r2SCAN predicts that a substitutional Y impurity at the Mo site (Y_Mo) in α-MoSi2 (remark: not checked against measurements) has a relaxation volume of 14.4 Å³, a slope of the formation energy with tensile biaxial strain in the (001) plane of -254 meV/% and a slope of the formation energy with tensile strain under uniaxial stress along [100] of -97 meV/%.
r²SCAN molecular dynamics gives one impact of a neutral 35 eV Ar atom on clean (-111) surface of monoclinic HfO2 (incident along the normal, aimed at a point 0.1 Å from the highest atom, which is O, on a line that passes 0.10 Å from O at the top and 1.82 Å from Hf 0.9 Å below the top, slab at 0 K, depths below the host's highest atom, negative above it) (remark: one trajectory, not a mean) a depth of the projectile (at 57.4 fs) of -0.23 Å, a depth of the projectile (at 98 fs) of -0.50 Å, a depth of the projectile (at 137.3 fs) of -1.07 Å, a depth of the projectile (at 171 fs) of -1.66 Å and a depth of the projectile (at 205.6 fs) of -2.28 Å.